1. W(110), with half a layer of O in threefold hollows (2×1), MoCl5 adsorbed, 1.13 nm² cell, gas at 10 Pa: transition-state theory on optB88-vdW//r2SCAN+rVV10 (remark: not checked against measurements) log10 of the equilibrium fractional coverage by the intact molecule, ignoring reactions (250 °C) 0.0
2. clean TiN (100) facet, bis(acetylacetonato)dicarbonylruthenium adsorbed on a full inhibitor layer of butanethiol (bound by BuSH → C4H9S* + ½ H2; 5.6 per nm²), less one molecule per cell,, cell footprint 1.78 nm², gas pressure set to 10 Pa: transition-state theory on rev-vdW-DF2//r2SCAN+rVV10 (remark: not checked against measurements; its electronic state is in doubt; the reference layer relaxed to a lower form; with estimated vibrations) log10 of the equilibrium fractional coverage by the intact molecule, ignoring reactions (250 °C) -11.0
3. amorphous HfO2 with 6.7 F per nm², Mo(CO)6 adsorbed, 1.19 nm² cell, gas at 10 Pa: transition-state theory on HSE06-D3(BJ)//r2SCAN+rVV10 (remark: not checked against measurements; includes a rearrangement of the surface; one patch of a glass that a learned potential made; the slab has a lower form) log10 of the equilibrium fractional coverage by the intact molecule, ignoring reactions (250 °C) -4.9
4. Cu(111) (clean surface), (cyclopentadienyl)tris(dimethylamido)hafnium adsorbed on a full inhibitor layer of isopropanol (bound by iPrOH → C3H7O* + ½ H2; 3.4 per nm²), less one molecule per cell,, cell footprint 1.48 nm², gas pressure set to 10 Pa: transition-state theory on rev-vdW-DF2//r2SCAN+rVV10 (remark: not checked against measurements; with estimated vibrations) log10 of the equilibrium fractional coverage by the intact molecule, ignoring reactions (250 °C) -7.2
5. amorphous SiO2 with 4.1 OH/nm², Co(CO)3(NO) adsorbed on a full inhibitor layer of (dimethylamino)trimethylsilane (bound by SiMe3(NMe2) + H* → SiC3H9* + C2H7N; 2.8 per nm²), less one molecule per cell,, cell footprint 1.45 nm², gas pressure set to 10 Pa: transition-state theory on ωB97M-V//r2SCAN+rVV10 (remark: not checked against measurements; its electronic state is in doubt; one patch of a glass that a learned potential made; the slab has a lower form; with estimated vibrations) log10 of the equilibrium fractional coverage by the intact molecule, ignoring reactions (250 °C) -7.6